Nb3O12Ta5 (space group P1) by HSE06 -> mass per unit volume 8.425 g cm⁻³, average nearest-neighbour interatomic distance 2.015 Å, unit-cell parameter a 6.699 Å, b-axis length 6.699 Å, lattice constant c 6.715 Å, mean interatomic distance between niobium and its 5 nearest neighbouring atoms 2.172 Å
CoNi5 (space group P2/m) by MACE-MPA-0 (machine-learned potential) -> cell volume per atom 10.9 A^3/atom
Al4Ni3Rh(110) (space group P4/mmm), 8.2 Å thin film by r2SCAN+rVV10 -> electron work function 4.88 eV
Sr2ZnGa2 (space group C2/m) by HSE06 -> average DOS within approximately ±0.2 eV of the Fermi level 0.483 states/eV per atom